1. marcasite-type NiAs2(101) slab, As termination above Ni: r2SCAN meta-GGA outward displacement of the outermost As atoms relative to the slab centre -0.18 Å
2. CuSi2P3 (Cc), C on P's site, site 4a at 0.12 0.25 0.88: r²SCAN with HSE06 band edges E(-/0) - E_VBM 0.05 eV, E_CBM - E(-/0) 0.93 eV